YAgO2 (R-3m) by HSE06 hybrid DFT → formation energy from the elements -2.37 eV atom⁻¹
Ca2BiI (C2/m) by r²SCAN+rVV10 → formation energy from the elements -1.37 eV atom⁻¹
CsBaBi (P4/nmm) by r²SCAN+rVV10 → formation energy from the elements -0.89 eV atom⁻¹
Th2N2S (P-3m1) by r²SCAN+rVV10 → formation energy from the elements -2.31 eV atom⁻¹
Zn5O2(PO4)2 (P21/c) by r2SCAN meta-GGA → formation energy from the elements -1.91 eV atom⁻¹
WRe47 (P-62m) by r2SCAN meta-GGA → formation energy from the elements 0.01 eV atom⁻¹
PrMg2 (P4/nmm) by r2SCAN meta-GGA → formation energy from the elements -0.13 eV atom⁻¹
PbMo6Se8 (R-3) by r²SCAN+rVV10 → formation energy from the elements -0.61 eV atom⁻¹